Simulation summary

Ca3Ag2Al7 (space group R-3m), Cd substituting for Ag, 1 in 8 by DFT-PBEsol → substitution energy 0.4 eV
rock-salt NbC (space group Fm-3m), Na substituting for Nb, 1 in 16 by DFT-r2SCAN → substitution energy 3.8 eV
Cu3In (space group Immm) by HSEsol → calculated band gap 0.0 eV
rhombohedral Na2LiIrCl6 (space group R3), neutral Cu interstitial defect, simulation box of 40 atoms by DFT-HSE06 → calculated widest gap near the Fermi level 2.568 eV, net spin moment of the cell 1 μB, largest spin moment on one atom 0.224 μB
cubic HfTaFe4 (space group F-43m) by DFT-PBEsol → formation energy -0.3 eV per atom
tetragonal MnFeCoNi (space group I-4m2) by DFT-PBEsol → lattice constant a 3.461 Å, lattice constant c 6.918 Å, density 9.154 g/cm³, mean distance to the nearest neighbour 2.447 Å, shortest distance between two atoms 2.447 Å
NbW2S5Te, sheet by GFN1-xTB (tight binding) → density of states within about 0.4 eV of the Fermi level 0.507 states/eV per atom
ordered GeS1.5Te0.25Se0.25, isolated sheet by DFT-HSE06 (remark: doubtful) → work function 5.3 eV